First-principles data

Task: estimate the rev-vdW-DF2 result for Ta(NH)Cl₄* → Ta(NH)Cl₃* + Cl* on the N-terminated ε-TaN(101̄1) surface (remark: the path may not begin at the reactant's pose).
Answer: Ta-Cl distance in the transition state (breaking bond) 3.10 Å, magnitude of the transition state's imaginary frequency (rigid slab) 44 cm-1, net Bader charge on the adsorbate in the transition state -1.40 e and zero-point correction to the forward barrier -0.01 eV

Task: estimate the rev-vdW-DF2 result for TaCl₅(a) + Si(a) → TaCl₄(a) + SiCl(a) on TaSi₂(101̄2) (Si-terminated) (remark: the barrier may be far too high, as the path may not begin at the reactant's lowest pose).
Answer: Ta-Cl distance in the transition state (breaking bond) 2.44 Å, Cl-Si distance in the transition state (forming bond) 2.75 Å, magnitude of the transition state's imaginary frequency (rigid slab) 31 cm-1, net Bader charge on the adsorbate in the transition state -1.04 e and zero-point correction to the forward barrier -0.03 eV